Simulation summary

Compound, Space group, Case, Method, Density of states within about 0.2 eV of the Fermi level [states/eV per atom]
LaAu3SiAl, P2/m, -1.5% uniaxial strain along [100], r2SCAN+D4, 0.358